First-principles data

We ran LAK on r²SCAN geometries on an H atom (neighbours In at 1.76 Å (which has 4 O); nearest O at 2.41 and 2.54 Å) at an O vacancy holding two H (charge 0; as two H on metals; the missing O was bonded to 1 In, 1 Ga and 2 Zn; nearest metals Ga at 1.9 Å, Zn at 2.2 Å, In at 2.4 Å, Zn at 2.5 Å and Ga at 3.5 Å) in a-InGaZnO4 (cooling rate 3 K/ps) (remark: such values missed their lab check, which had only other elements; a learned potential made the glass) and found that its ²H C_Q is 0.057 MHz and its EFG asymmetry parameter η is 0.07.